adsorbed Au cluster of size n = 6 on Mo(110) (lowest form found, unreacted with the surface) was studied in r²SCAN+rVV10 (remark: this method missed its lab check), where its binding energy per atom against isolated adatoms (positive if bound) equals 0.11 eV, its energy to detach one atom as an isolated adatom equals 0.21 eV, its energy per atom relative to the bulk metal equals -0.43 eV, its binding energy per atom against free atoms (positive if bound) equals 4.25 eV and its energy to split into adsorbed clusters of 3 and 3 atoms equals 0.30 eV. Within r²SCAN + Landauer transport, the Mn-on-Al substitutional defect at a CsCl-type NiAl Σ5 (310)[001] symmetric tilt CSL boundary (1.29 solute atoms per nm²) (remark: this method missed its lab check on pure metals' clean boundaries; what a magnetic solute adds depends strongly on the functional; may not be converged) is found to have a specific resistance added to the clean boundary's of 0.020 fΩ m², a specific resistance of 0.594 fΩ m², a mean electron reflection probability of 37.3 % and a Landauer conductance per area of 0.6275 ×10¹⁵ S/m². Within ωB97M-V//ωB97X-D3(BJ), the gas-phase dissociation TaPhF4 → TaF4 + Ph (remark: not checked against measurements) is found to have a bond dissociation energy at 0 K of 3.51 eV. Within transition-state theory on r²SCAN+rVV10, the reaction SiH2Cl2(g) → SiH2Cl* + Cl* (dissociative adsorption) at the two atoms of the upper terrace's last dimer (bare Si and bare Si) on stepped silicon (001)-(2×1) surface, rebonded SB edge structure, all other surface sites capped by H (4.73 nm² cell) (remark: this method missed its lab check on barriers) is found to have a log10 of the rate constant of crossing the barrier in s⁻¹ (from the adsorbed state, 800 °C) of 11.2.